r²SCAN predicts that the (121) twin boundary in monoclinic HfO2 has a shortest Hf–Hf interatomic distance of 2.94 Å, a closest Hf-O distance of 1.97 Å and a shortest O–O interatomic distance of 2.44 Å.
rev-vdW-DF2 predicts that the reaction Ru(C2H5)Cp(CO)* → Ru(C2H5)(Cp)* + CO* on Ru(10-11) (remark: this method puts whole depositions too far uphill; a bond is so stretched that an adsorbate may be little more than its pieces) has an energy of reaction with all species adsorbed separately of 0.01 eV.
DD-PBE0 on r2SCAN+rVV10 geometries gives rutile TiO2 ((110) film clamped to the lattice of MoO2, space group Imma) (remark: not checked against measurements) a calculated band gap of 3.36 eV.
ωB97M-V//ωB97X-D3(BJ) gives the gas-phase dissociation RuMeF3⁻ → RuF3⁻ + CH3 (remark: not checked against measurements) a D(0 K) of 2.21 eV.
r2SCAN+rVV10 gives an isolated Ni adatom on 2 ML of pseudomorphic Ni on Cu(111) (remark: this method missed its lab check on metal adatoms; the added element's arrangement is assumed) an adsorption energy relative to the free atom (negative = bound) of -3.552 eV.
HSE06 (partly with r2SCAN force constants) + T-matrix and Boltzmann transport predicts that substitutional ruthenium on the indium site in ZB indium(III) phosphide (net charge +1 per defect, number density 1 x 10^20/cm^3, scattering by free charge carriers excluded) (remark: the same calculation in r2SCAN missed its lab check on dopants that give free carriers; the defect's scattering is probably a little low; from a small supercell, whose images affect the defect strongly) has an average rate of phonon scattering by defects at 0.5 THz of 0.0083 ns⁻¹, an average rate of phonon scattering by defects at 1 THz of 0.31 ns⁻¹, an average rate of phonon scattering by defects at 1.5 THz of 5.4 ns⁻¹, an average rate of phonon scattering by defects at 2 THz of 31 ns⁻¹ and an average rate of phonon scattering by defects at 3 THz of 46 ns⁻¹.
HSE gives Hf0.25Zr0.75O2:Ge (Pca2₁, Ge on 6.25% of cation sites) (stress-free, one Zr23Hf7Ge2O64 SQS, monodomain, 1 = long axis, 3 = polarization direction with fluorite as the nonpolar reference) (remark: not checked against measurements) a stiffness coefficient C11 of 263 GPa, a stiffness coefficient C22 of 385 GPa, a stiffness coefficient C33 of 388 GPa, a stiffness coefficient C23 of 132 GPa, a stiffness coefficient C13 of 72 GPa and a stiffness coefficient C12 of 105 GPa.
r²SCAN predicts that substitutional copper on an titanium site in a-Ti42Si8N50 (averaged over sites) (remark: not checked against measurements; a learned potential made the glass; other atoms move most in some hops; some hops end in hardly any well; sites were chosen for an easy hop of the host's atom) has a ΔE‡ for the hop into a neighboring Ti vacancy of 0.43 eV.
RPBE//rev-vdW-DF2 predicts that CH3* → CH2* + H* on the Si-terminated NiSi2(111) surface (remark: not checked against measurements) has an energy of reaction with all species adsorbed separately of 1.15 eV.
HSE06 on r2SCAN geometries gives interstitial K in amorphous Si2N2O (q = +1, cell-to-cell mean) (remark: not checked against measurements; a learned potential made the glass; the guest binds to a flaw of the glass in some cells) an overall barrier to travel 10 Å from the most stable position of 5.07 eV.
binary-encounter-Bethe (BEB) theory on Hartree-Fock orbitals with an ωB97M-V threshold gives gaseous Ta(NMe2)3 (name: tris(dimethylamido)tantalum) (remark: not checked against measurements; Hartree-Fock's electronic state may differ from DFT's) a total electron ionization (EI) cross-section maximum of 29.7 Å² and an electron ionization (EI) cross-section peak energy of 71 eV.
PBE0-D3(BJ)//ωB97X-D3(BJ) predicts that the gas-phase ion-pair formation e⁻ + OsCp → Os⁺ + Cp⁻ + e⁻ (remark: not checked against measurements; a structure keeps a stray imaginary mode) has a thermodynamic energy threshold E_thr at 0 K of 9.93 eV.
r2SCAN+rVV10 gives InMe3 adsorbed on α-cristobalite SiO2(101) with 4.9 single silanols per nm² (0.61 intact molecules per nm²) a shortest adsorbate–surface In–O distance of 2.46 Å and a largest-magnitude change in In-C bond length on adsorption (signed) of 0.020 Å.
r2SCAN on r2SCAN+rVV10 geometries gives a C atom (bonded to H and 2 C; C-C 1.38 to 1.39 Å; one of 2 alike) of intact adsorbed pyridine on bare AlN(10-10) (coverage 1.08 per nm²) an atoms-in-molecules (AIM) charge on C in the ground state of 0.01 e.
HSE06 on r2SCAN geometries gives an In atom (neighbours O at 2.05, 2.07, 2.09 and 2.13 Å; nearest metal In at 3.11 Å; 2.18 Å from the defect) at an O vacancy (charge +1; the missing O was bonded to 3 In; nearest metals In at 2.2 Å, In at 2.2 Å, In at 2.4 Å, Zn at 3.2 Å and Zn at 3.4 Å) in amorphous In-Zn oxide (In:Zn = 1:1) (remark: a learned potential made the glass; it may ionize in a larger cell; this form is never the stable one in HSE06) a s-orbital spin population in the atom's PAW sphere of 0.045 electrons, a p-projected spin density integrated over the atomic PAW sphere of 0.030 electrons and a d contribution to the atomic spin moment inside the PAW sphere of 0.013 electrons.
PW6B95-D3(BJ)//ωB97X-D3(BJ) gives the post-reaction complex for the gas-phase ligand metathesis Ga(CH3)3 + Al(C2H5)3 → Ga(C2H5)(CH3)2 + Al(C2H5)2(CH3) (singlet state) (remark: not checked against measurements) a relative enthalpy at 298 K (vs. separated reactants) of -69.4 kJ mol⁻¹.
PBEsol ΔSCF on r2SCAN+rVV10 geometries predicts that a Cl atom (bonded to Ti; one of 4 alike) of intact adsorbed TiCl4 on amorphous Al2O3 with 7.2 OH per nm² (coverage 0.90 per nm²) (remark: not checked against measurements; one small patch, and a learned potential made the glass; the surface is metastable, as it has a lower form) has a Cl 2p3/2 XPS chemical shift referenced to the Cl atom bonded to Ti in the free TiCl4 molecule of -2.43 eV.
r2SCAN+rVV10 predicts that a free-standing (011) film of 8 cation layers cut from polar orthorhombic (Pca21) ZrO2 (polar axis c, with 3 × (O replaced by NH) on each face per 38 Å² cell) (remark: not checked against measurements; it may have no barrier to the lower form; only metastable) has an average bond length in cation layer 1 from the positive polar surface of 2.158 Å, an average bond length in cation layer 2 from the positive polar surface of 2.176 Å, an average bond length in cation layer 3 from the positive polar surface of 2.173 Å, an average bond length in cation layer 4 from the positive polar surface of 2.132 Å, an average bond length in cation layer 5 from the positive polar surface of 2.134 Å and an average bond length in cation layer 6 from the positive polar surface of 2.140 Å.
HSE06 on r2SCAN+rVV10 geometries predicts that a 5-layer stack of BN in Ab Bc Ca Ac Ca stacking (bottom-up stacking notation, uppercase anions) (remark: not checked against measurements) has a K-point valence band edge referenced to the upper vacuum level of -6.392 eV, a VBM weight on layer 1 from the bottom of 100 %, a VBM weight on layer 2 from the bottom of 0.00 %, a VBM weight on layer 3 from the bottom of 0.00 %, a VBM weight on layer 4 from the bottom of 0.00 % and a VBM weight on layer 5 from the bottom of 0.00 %.
a mean-field microkinetic model on rev-vdW-DF2 (worse than guessing on published processes) gives thermal ALD of RuAl on Al-terminated RuAl(100) from RuCp2, then Al(CH3)3, then H2 (doses: 10 Pa for 2 s then 100 Pa for 10 s then 100 Pa for 10 s, with 5 s purges) (remark: this model missed its lab check; the model has no sink for the precursor's carbon, so any that stays limits growth; no growth of RuAl, with solid C favoured; that may be false, as this functional puts deposition too far uphill) a net growth per cycle (GPC) of Al at 100 °C of 0.00 atoms/nm² and a net growth per cycle (GPC) of Ru at 100 °C of 0.00 atoms/nm².
LAK with a full core hole on r2SCAN geometries predicts that an O atom (neighbours Ga at 1.87 Å (which has 4 O), Ga at 1.97 Å (4 O), Zn at 2.05 Å (6 O), Zn at 2.06 Å (4 O)) in amorphous In-Ga-Zn oxide (In:Ga:Zn = 2:1:2) (defect-free, quenched sample 3, 1 eV broadening, energy scale calibrated to ZnO's measured peak) (remark: not checked against measurements; a learned potential made the glass) has a cross section at the 1st of 3 maxima in the O K-edge NEXAFS spectrum of 1.71 Mb, an O K-edge XAS intensity at the top of peak 2 of 3 (as a cross section) of 0.98 Mb and a maximum cross-section of the 3rd of 3 peaks in the O K-edge absorption spectrum of 0.40 Mb.
BEEF-vdW on rescaled rev-vdW-DF2 geometries gives Al in place of one Co atom 3.8 Å below the Si-terminated CoSi2(111) surface (remark: the same calculation in rev-vdW-DF2 missed its lab check on pure metals; the thin clean slab is slightly more stable with its upper planes slid) a ΔE for host + Al(s) → host with Al replacing one Co + Co(s, ferromagnetic) of 2.33 eV.
RPBE predicts that the (10-12) twin boundary in WC-type TaN (remark: not checked against measurements) has a work of separation (W_sep) of 4.41 J m-2.
r2SCAN ΔSCF on r2SCAN+rVV10 geometries gives a surface Ga atom (bonded to 5 O; 4.4 Å below the adsorbate-free surface's top heavy atom) beside intact adsorbed MgCp2 on amorphous InGaZnO4 with a surface OH density of 6.9 nm⁻² (adsorbed at a surface density of 0.86 × 10¹⁴ per cm²) (remark: its lab check passed, but had no case like this; one small patch, and a learned potential made the glass; the surface is metastable, as it has a lower form; partly dissociated, with a bond stretched by over 18%; a bond of the surface opens) a gallium 2p3/2 core-electron binding energy shift (ΔCEBE) from the same level in the substrate of 0.24 eV, an initial-state part of BE(Ga 2p3/2) − BE(substrate Ga 2p3/2) of 0.09 eV and a Ga 2p3/2 XPS shift due to final-state effects, measured from the substrate's own peak of 0.15 eV.
harmonic transition-state theory on r2SCAN+rVV10//rev-vdW-DF2 predicts that the surface reaction N(CH3)2_ads → CH3NCH2_ads + H_ads on NiSi(111), Ni/Si termination (remark: the same calculation in rev-vdW-DF2 missed its lab check on barriers) has a lg(k_fwd/s⁻¹) at 200 °C of 3.5, a lg(k_fwd/s⁻¹) at 300 °C of 5.0, a lg(k_fwd/s⁻¹) at 400 °C of 6.1 and a log10 of the backward rate constant in site⁻¹ s⁻¹ at 300 °C and unit coverages of -0.7.
rev-vdW-DF2 predicts that CO2* on Si-terminated IrSi(011) (setting with b < a < c) (remark: this method missed its lab check on binding energies) has a Gibbs free energy change on adsorption (harmonic) at 200 °C and 10 Pa of 0.21 eV, a Gibbs free energy change on adsorption (harmonic) at 300 °C and 10 Pa of 0.45 eV and a Gibbs free energy change on adsorption (harmonic) at 400 °C and 10 Pa of 0.69 eV.
PBE0-D3(BJ)//ωB97X-D3(BJ) predicts that the gas-phase dissociation SiH3(CH2Ph) → SiH3 + CH2Ph (remark: not checked against measurements) has a bond dissociation energy D_0 of 3.05 eV.
RPBE on rescaled rev-vdW-DF2 geometries gives Cu substituting for one Ir atom at a depth of 3.8 Å in Ir(100) (remark: the same calculation in rev-vdW-DF2 missed its lab check on pure metals; the real surface reconstructs, unlike this one) a substitutional formation energy E_form (Cu supplied by solid copper, Ir removed to solid iridium) of 0.46 eV.
scalar-relativistic PBE0 predicts that a single gas-phase pair of neutral P and Cr atoms (lowest electronic state found, relative to the separated-atom limit) (remark: not checked against measurements) has an interatomic potential at 0.5 Å of 761.2 eV, an interatomic potential at 0.6 Å of 450.0 eV, an interatomic potential at 0.7 Å of 282.2 eV, an interatomic potential at 0.8 Å of 172.8 eV, an interatomic potential at 0.9 Å of 104.1 eV and an interatomic potential at 1 Å of 63.89 eV.
harmonic transition-state theory on r2SCAN+rVV10//rev-vdW-DF2 gives the reaction TiCp(NH)* + H* → Ti(NH)* + CpH* on N/Ti-terminated TiN(100) (remark: the same calculation in rev-vdW-DF2 missed its lab check on barriers; only an estimate, as no saddle converged) a log10 of the site-normalized forward rate constant in s⁻¹ at unit coverages, 200 °C of -16.4, a log10 of the site-normalized forward rate constant in s⁻¹ at unit coverages, 300 °C of -11.1, a log10 of the site-normalized forward rate constant in s⁻¹ at unit coverages, 400 °C of -7.3 and a log10 of the backward rate constant in site⁻¹ s⁻¹ at 300 °C and unit coverages of 11.7.
ωB97M-V//ωB97X-D3(BJ) predicts that the gas-phase dissociative ionization e⁻ + RuCp → Ru + Cp⁺ + 2 e⁻ (remark: not checked against measurements; an atom's spin-orbit lowering may be too small) has a thermodynamic energy threshold E_thr at 0 K of 11.64 eV.
ωB97M-V//ωB97X-D3(BJ) gives gaseous B(CO) (name: carbonylboron) a B 2s AO contribution to the excess-electron MO (optimized anion) of 53 %, a B 2p AO contribution to the excess-electron MO (optimized anion) of 38 %, a fraction of the relaxed anion's excess-electron orbital outside the occupied free-atom shells of 7 % and a r_rms of the extra electron's orbital in the relaxed anion of 1.4 Å.